crystal & symmetry & method & modulus of rigidity (G) [GPa] & modulus of elasticity [GPa] \\
\hline
copper zinc titanium selenide (Cu$_2$ZnTiSe$_4$) & P$\bar{4}$2m, #111 & r²SCAN & 24 & 63 \\
CaRh$_3$CuZn intermetallic & P$\bar{6}$m2, #187 & r²SCAN & 49 & 132 \\
lithium copper manganese telluride (LiCu$_2$Mn$_5$Te$_8$) & P$\bar{4}$m2, #115 & r²SCAN & 7 & 21 \\
chromium titanium vanadium oxide (Cr$_2$TiV$_2$O$_{10}$) & P2$_1$/c, #14 & r2SCAN+U & 69 & 174 \\
cesium zinc scandium sulfide (CsZnScS$_3$) & Cmcm, #63 & PBEsol & 23 & 57 \\
Ni14O15 & I4/m & r²SCAN & 94 & 246 \\
MnNi$_8$ intermetallic & I4/mmm, #139 & r²SCAN & 103 & 265 \\
lanthanum gold telluride (LaAuTe) & Pnma, #62 & PBEsol & 16 & 45 \\
zirconium tin oxide (ZrSnO$_4$) & Cmmm, #65 & r²SCAN & 98 & 255 \\
Ba$_5$SrTe$_2$O$_{12}$ & I4$_1$/a, #88 & r2SCAN+rVV10 & 43 & 113 \\
potassium zinc bismuth antimonide (KZnBiSb) & I4/mmm, #139 & r²SCAN & 13 & 33 \\
Cs2PbSi & I-42d & r²SCAN & 7 & 17 \\
Ti3Ta3N7 & P1 & PBEsol & 182 & 451 \\
Po$_2$Te & P4/mmm, #123 & r²SCAN & 8 & 22 \\
magnesium cadmium tin phosphide (MgCdSn$_2$P$_4$) & I$\bar{4}$, #82 & r2SCAN+rVV10 & 30 & 78 \\
CePd6O8 & Immm & r²SCAN & 45 & 124 \\
Bi$_6$GeTe$_9$I$_2$ & P$\bar{3}$m1, #164 & r2SCAN+rVV10 & 16 & 40 \\
Al6As4O15 & C2/c & r²SCAN & 38 & 98 \\
ZnInSbTe & Cc, #9 & r2SCAN+rVV10 & 22 & 58 \\
Li$_5$Ni$_4$GaTi$_2$O$_{12}$ & C2, #5 & r²SCAN & 99 & 246 \\
niobium vanadium carbide (Nb$_4$VC$_5$) & I4/m, #87 & r²SCAN & 200 & 489 \\
K$_2$HgZn$_2$SnTe$_6$ & C2/c, #15 & r2SCAN+rVV10 & 7 & 20 \\
strontium vanadium tungsten oxide (Sr$_2$VWO$_6$) & P4/mmm, #123 & r²SCAN & 104 & 261 \\
calcium titanium oxide (CaTiO$_2$) & P$\bar{6}$m2, #187 & r2SCAN+U & 101 & 235 \\